Simulation summary

Q: What does LDA + Kubo-Greenwood on PBEsol geometries give for randomly placed N vacancies in W2N (I41/amd) (12.0 per 100 lattice sites, or 36% of the N sites, atoms at rest, averaged over directions) (remark: not checked against measurements)?
A: The residual resistivity is 89.5 μΩ cm and the residual resistivity per defect concentration is 7.5 μΩ cm per % of sites.

Q: What does LDA + Kubo-Greenwood on PBEsol geometries give for random vacancies on the N sublattice of HfN (Fm-3m) (12.0 per 100 lattice sites, or 24% of the N sites, atoms at rest, averaged over directions) (remark: not checked against measurements)?
A: The residual resistivity is 132 μΩ cm and the residual resistivity per defect concentration is 11 μΩ cm per % of sites.

Task: estimate the PBEsol + Kubo-Greenwood result for randomly placed interstitial B atoms in Cu (Fm-3m) (2.9 per 100 lattice sites, atoms at rest, averaged over directions) (remark: not checked against measurements).
Answer: residual resistivity 12.1 μΩ cm and residual resistivity per defect concentration 4.2 μΩ cm per % of sites

Task: estimate the r²SCAN + Kubo-Greenwood on PBEsol geometries result for random vacancies on the Fe sublattice of FeSi2 (P4/mmm) (6.2 per 100 lattice sites, or 19% of the Fe sites, atoms at rest, averaged over directions) (remark: not checked against measurements; the host has few or slow carriers, so it may be off severalfold).
Answer: residual resistivity 228 μΩ cm and residual resistivity per defect concentration 36 μΩ cm per % of sites

Q: What does PBEsol + Kubo-Greenwood give for randomly placed Si atoms on Ni sites in NiSi (Pnma) (12.0 per 100 lattice sites, or 24% of the Ni sites, atoms at rest, averaged over directions) (remark: not checked against measurements; many defects may have changed form on relaxing; a cell changed shape, which a film might not allow)?
A: The residual resistivity is 82.3 μΩ cm and the residual resistivity per defect concentration is 6.9 μΩ cm per % of sites.

Task: estimate the LDA + Kubo-Greenwood on PBEsol geometries result for randomly placed Si atoms on Ta sites in Ta2N (P-3m1) (6.1 per 100 lattice sites, or 9% of the Ta sites, atoms at rest, averaged over directions) (remark: not checked against measurements; many defects may have changed form on relaxing; a cell changed shape, which a film might not allow).
Answer: residual resistivity 64.9 μΩ cm and residual resistivity per defect concentration 11 μΩ cm per % of sites

Q: What does PBEsol + Kubo-Greenwood give for randomly placed Ti atoms on Al sites in TiAl (P4/mmm) (5.9 per 100 lattice sites, or 12% of the Al sites, atoms at rest, averaged over directions) (remark: not checked against measurements)?
A: The residual resistivity is 87.2 μΩ cm and the residual resistivity per defect concentration is 15 μΩ cm per % of sites.

Q: What does LDA + Kubo-Greenwood on PBEsol geometries give for site-exchange disorder in TiSi (Pnma) (long-range order parameter 0.75, where 1 is ordered and 0 random, atoms at rest, averaged over directions) (remark: not checked against measurements; may be somewhat high, as the method gives the perfect crystal a resistivity too; the host has few or slow carriers, so it may be off severalfold; run without spin, though such a defect may be magnetic; the lattice partly rebuilt itself on relaxing; a cell changed shape, which a film might not allow)?
A: The residual resistivity is 185 μΩ cm.

Task: estimate the r²SCAN + Kubo-Greenwood on PBEsol geometries result for silicon atoms randomly occupying rhodium lattice sites in Rh (Fm-3m) (5.8 per 100 lattice sites, atoms at rest, averaged over directions) (remark: not checked against measurements).
Answer: residual resistivity 21.1 μΩ cm and residual resistivity per defect concentration 3.7 μΩ cm per % of sites

Task: estimate the r²SCAN + Kubo-Greenwood on PBEsol geometries result for random substitution of silicon by vanadium in VSi2 (P6_222) (5.8 per 100 lattice sites, or 9% of the Si sites, atoms at rest, averaged over directions) (remark: not checked against measurements; the host has few or slow carriers, so it may be off severalfold).
Answer: residual resistivity 169 μΩ cm and residual resistivity per defect concentration 29 μΩ cm per % of sites

Q: What does PBEsol + Kubo-Greenwood give for N atoms randomly occupying interstitial sites in MoSi2 (I4/mmm) (3.2 per 100 lattice sites, atoms at rest, averaged over directions) (remark: not checked against measurements; over 15% unsure, as the sampled cells differ; the extrapolation to zero broadening is over 20% unsure; the cells have too few levels near the Fermi level for a sure extrapolation; the host has few or slow carriers, so it may be off severalfold)?
A: The residual resistivity is 165 μΩ cm and the residual resistivity per defect concentration is 52 μΩ cm per % of sites.

Q: What does PBEsol + Kubo-Greenwood give for nickel atoms randomly occupying aluminum lattice sites in NiAl (Pm-3m) (2.8 per 100 lattice sites, or 6% of the Al sites, atoms at rest, averaged over directions) (remark: not checked against measurements)?
A: The residual resistivity is 10.2 μΩ cm and the residual resistivity per defect concentration is 3.6 μΩ cm per % of sites.

Q: What does PBEsol + Kubo-Greenwood give for Al3Y (amorphous) (melt-quenched, atoms at rest) (remark: the same calculation in r2SCAN missed its lab check on glasses; a learned potential made the glass)?
A: The residual resistivity is 127 μΩ cm.

Q: What does r²SCAN + Kubo-Greenwood on PBEsol geometries give for randomly placed Ta vacancies in TaN (P-6m2) (5.9 per 100 lattice sites, or 12% of the Ta sites, atoms at rest, averaged over directions) (remark: not checked against measurements; unreliable and perhaps mostly an artifact, as the method gives even the perfect crystal a sizable resistivity; the host has few or slow carriers, so it may be off severalfold)?
A: The residual resistivity is 615 μΩ cm and the residual resistivity per defect concentration is 100 μΩ cm per % of sites.

Task: estimate the LDA + Kubo-Greenwood on PBEsol geometries result for amorphous Ta30Ti45N25 (melt-quenched, atoms at rest) (remark: the same calculation in r2SCAN missed its lab check on glasses; one sample is partly crystalline; a learned potential made the glass).
Answer: residual resistivity 180 μΩ cm

Q: What does r²SCAN + Kubo-Greenwood on PBEsol geometries give for Ir65P35 (amorphous) (melt-quenched, atoms at rest) (remark: this method missed its lab check on glasses; a learned potential made the glass)?
A: The residual resistivity is 200 μΩ cm.

Task: estimate the PBEsol + Kubo-Greenwood result for site-exchange disorder in WSi2 (I4/mmm) (long-range order parameter 0.90, where 1 is ordered and 0 random, atoms at rest, averaged over directions) (remark: not checked against measurements; the true value may be far higher, owing to localization; the host has few or slow carriers, so it may be off severalfold; spin-orbit coupling, which is left out, would probably raise it).
Answer: residual resistivity 362 μΩ cm

Task: estimate the LDA + Kubo-Greenwood on PBEsol geometries result for randomly placed interstitial B atoms in Mo (Im-3m) (3.0 per 100 lattice sites, atoms at rest, averaged over directions) (remark: not checked against measurements).
Answer: residual resistivity 16.1 μΩ cm and residual resistivity per defect concentration 5.4 μΩ cm per % of sites

Task: estimate the LDA + Kubo-Greenwood on PBEsol geometries result for TiN (amorphous) (melt-quenched, atoms at rest) (remark: the same calculation in r2SCAN missed its lab check on glasses; one sample is partly crystalline; a learned potential made the glass).
Answer: residual resistivity 238 μΩ cm

Q: What does LDA + Kubo-Greenwood on PBEsol geometries give for site-exchange disorder in RhAl (Pm-3m) (long-range order parameter 0.91, where 1 is ordered and 0 random, atoms at rest, averaged over directions) (remark: not checked against measurements)?
A: The residual resistivity is 157 μΩ cm.

Task: estimate the PBEsol + Kubo-Greenwood result for randomly placed Si atoms on Ta sites in Ta (Im-3m) (3.0 per 100 lattice sites, atoms at rest, averaged over directions) (remark: not checked against measurements).
Answer: residual resistivity 15.6 μΩ cm and residual resistivity per defect concentration 5.2 μΩ cm per % of sites

Task: estimate the LDA + Kubo-Greenwood on PBEsol geometries result for silicon atoms randomly occupying aluminum lattice sites in Al (Fm-3m) (2.9 per 100 lattice sites, atoms at rest, averaged over directions) (remark: not checked against measurements).
Answer: residual resistivity 1.7 μΩ cm and residual resistivity per defect concentration 0.59 μΩ cm per % of sites

Q: What does PBEsol + Kubo-Greenwood give for H atoms randomly occupying interstitial sites in Ti (P6_3/mmc) (3.1 per 100 lattice sites, atoms at rest, averaged over directions) (remark: not checked against measurements; the extrapolation to zero broadening is over 20% unsure; unreliable and perhaps mostly an artifact, as the method gives even the perfect crystal a sizable resistivity)?
A: The residual resistivity is 19.0 μΩ cm and the residual resistivity per defect concentration is 6.1 μΩ cm per % of sites.

Task: estimate the r²SCAN + Kubo-Greenwood on PBEsol geometries result for antisite disorder in Al2Y (Fd-3m) (long-range order parameter 0.76, where 1 is ordered and 0 random, atoms at rest, averaged over directions) (remark: not checked against measurements).
Answer: residual resistivity 147 μΩ cm